* CaAl$_{2}$O$_{4}$ in P2$_{1}$/m: r2SCAN+rVV10 formation energy -3.38 eV atom⁻¹; vs expt.: CaAl2O4 (orthorhombic): formation enthalpy -2326 kJ/mol